Rb2Ni3NpS6 (Fmmm)
functional: DFT (r2SCAN)
absolute value of the spin moment μ_S at the Np site (SOC included): 2.76 Bohr magnetons
net μ_spin (SOC): 2.87 μB per formula unit

CsPuS2 (R-3m)
functional: r2SCAN+rVV10
absolute value of the spin moment μ_S at the Pu site (SOC included): 4.57 Bohr magnetons
net μ_spin (SOC): 4.85 μB per formula unit